We ran PET-MAD-S 1.6 (machine-learned potential) on a neutral ruthenium monovacancy in RuYP in P-62m (27-atom supercell, referenced to the pure elements) and found that its formation energy is 1.04 eV.
We ran r²SCAN+SOC on neutral antisite silver on the niobium sublattice in a sheet of AgNbTaS4 (28-atom supercell, referenced to the pure elements) and found that its formation energy is 4.74 eV.
When neutral antisite phosphorus on the aluminum sublattice (site 3 of 6) in Al3PAs2 in Pm (48-atom supercell, referenced to the pure elements) is calculated with revTPSS (remark: doubtful: it includes the strain energy of another functional's geometry), the formation energy is 2.88 eV.
When neutral interstitial copper in Ga3CuIr4La2 in P-4m2 (30-atom supercell, referenced to the pure elements) is calculated with PBEsol, the formation energy is 1.44 eV.
When a neutral Cl vacancy in InSbCl6 in P312 (24-atom cell, from the pure elements) is calculated with SevenNet-l3i5+D3(BJ) (machine-learned potential), the formation energy is 1.79 eV.
We ran r²SCAN on a neutral Sb-on-Nb antisite (11-fold site) in Nb5Ge2Sb in I4/mcm (32-atom cell, from the pure elements) and found that its formation energy is 2.62 eV.
We ran LDA on a neutral phosphorus monovacancy (next to 2 Ga and 2 In) in GaIn3P4 in P-4m2 (32-atom supercell, referenced to the pure elements) (remark: doubtful: it includes the strain energy of another functional's geometry) and found that its formation energy is 2.92 eV.
When a neutral H interstitial in CaMgIn in I4/mmm (30-atom cell, from the pure elements) is calculated with r²SCAN+rVV10, the formation energy is -0.29 eV.
We ran PBEsol+D3(BJ) on neutral antisite tellurium on the bismuth sublattice (site 3 of 4) in Bi4S3Te3 in Cm (30-atom supercell, referenced to the pure elements) (remark: doubtful: it includes the strain energy of another functional's geometry) and found that its formation energy is 1.81 eV.
When a neutral gallium monovacancy (4-fold site) in Ga3PtBa in I4mm (25-atom supercell, referenced to the pure elements) is calculated with LDA (remark: doubtful: it includes the strain energy of another functional's geometry), the formation energy is 1.64 eV.
When a neutral B-on-Al antisite in AlBN2 in R3m (64-atom cell, from the pure elements) is calculated with MACE-MPA-0+D3(BJ) (machine-learned potential), the formation energy is -0.03 eV.
We ran PBEsol on a neutral oxygen monovacancy (site 2 of 9) in Zr4YO9 in P1 (28-atom supercell, referenced to the pure elements) and found that its formation energy is 5.53 eV.
When neutral antisite iridium on the zinc sublattice (14-fold site) in Zn3Ir4Si in I4/mmm (32-atom supercell, referenced to the pure elements) is calculated with LDA (remark: doubtful: it includes the strain energy of another functional's geometry), the formation energy is 1.68 eV.
We ran HSE06 on a neutral iridium monovacancy in RhIrTa in P6_3/mmc (36-atom supercell, referenced to the pure elements) (remark: doubtful: it includes the strain energy of another functional's geometry) and found that its formation energy is 2.69 eV.
When a neutral bromine monovacancy in NiFrBr3 in P6_3/mmc (30-atom supercell, referenced to the pure elements) is calculated with PBEsol, the formation energy is 1.67 eV.
We ran AM05 on a neutral Li interstitial in double perovskite Cs2NaSbCl6 in Fm-3m (30-atom cell, from the pure elements) (remark: doubtful: it includes the strain energy of another functional's geometry) and found that its formation energy is -0.44 eV.
When a neutral H interstitial in Rb2AgCuBr4Cl2 in I4/mmm (40-atom cell, from the pure elements) is calculated with r²SCAN+D3(BJ)-ATM (remark: doubtful), the formation energy is 0.19 eV.
When neutral interstitial bromine in Ba2CN2Br2 in C2/m (28-atom supercell, referenced to the pure elements) is calculated with LDA (remark: doubtful: it includes the strain energy of another functional's geometry), the formation energy is 0.07 eV.
We ran PBEsol on neutral antisite selenium on the antimony sublattice (6-fold site) in a sheet of BiSb2GaSe6 (20-atom supercell, referenced to the pure elements) and found that its formation energy is 1.15 eV.
We ran PBEsol on a neutral Ge vacancy in Ba9Ge4O in C2/m (28-atom cell, from the pure elements) (remark: doubtful: it relaxed to a cell whose proportions differ from the given one's by over 8%) and found that its formation energy is 2.01 eV.
When a neutral nitrogen monovacancy (site 3 of 8) in AlGa6InN8 in P3m1 (48-atom supercell, referenced to the pure elements) is calculated with r²SCAN, the formation energy is 4.10 eV.
We ran LAK on a neutral scandium monovacancy in AlSc2YN4 in C2/m (32-atom supercell, referenced to the pure elements) (remark: doubtful: it includes the strain energy of another functional's geometry) and found that its formation energy is 8.75 eV.
We ran PET-OMat-S (machine-learned potential) on a neutral Ti vacancy in Ti4MoSi3 in Cmmm (32-atom cell, from the pure elements) and found that its formation energy is 1.59 eV.
When a neutral nickel monovacancy in NiIrBaAs2 in I-4m2 (25-atom supercell, referenced to the pure elements) is calculated with PBEsol, the formation energy is 0.67 eV.